a-SiO₂ slab with 4.1 surface OH per nm², reaction [C6H4N3]* + Mo(CO)6 → [C6H4N3]Mo(CO)5* + CO at a full inhibitor layer of benzotriazole (bound by benzotriazole + OH* → C6H4N3* + H2O; 2.1 per nm²), 1.45 nm² cell, gas at 10 Pa | transition-state theory on optB88-vdW//r2SCAN+rVV10 (remark: not checked against measurements; an unconfirmed saddle; one patch of a glass that a learned potential made; the slab has a lower form; with estimated vibrations) | log10(net TOF / s⁻¹) at 150 °C, without competing reactions: -8.5 | log10(net TOF / s⁻¹) at 250 °C, without competing reactions: -6.9 | log10(net TOF / s⁻¹) at 350 °C, without competing reactions: -5.8